Computed values

Al7AgCa2 (C222) by DFT (LDA) → DOS near E_F (about ±0.4 eV) 0.278 states/eV per atom